Al on Hf's site next to W on Hf's site in monoclinic HfO2 (space group P21/c) (in its lowest form at each charge) was studied in HSE06 (remark: the supercell may bias an open shell's anisotropy; not checked against measurements), where its min eig(Pij), elastic dipole tensor, q = -1, EF − E_VBM = 0 (positive for expansion) equals -19.9 eV, its intermediate principal value of the elastic dipole tensor (positive = expansive) for charge state -1, Fermi level at the VBM equals -8.7 eV and its largest eigenvalue of the defect force-dipole tensor at charge -1, with the Fermi level at the valence band edge (positive when the defect expands the lattice) equals -6.2 eV.
Within HSE06, the vacancy–Ge complex (Va_Si–Ge_Si) in beta-SiC (most stable configuration on the diffusion path) (remark: a rival form or path lies close; not checked against measurements) is found to have a min eig(Pij), elastic dipole tensor, q = -1, EF − E_VBM = 0 (positive for expansion) of 7.9 eV, an intermediate principal value of the elastic dipole tensor (positive = expansive) for charge state -1, Fermi level at the VBM of 8.0 eV and a largest eigenvalue of the defect force-dipole tensor at charge -1, with the Fermi level at the valence band edge (positive when the defect expands the lattice) of 8.0 eV.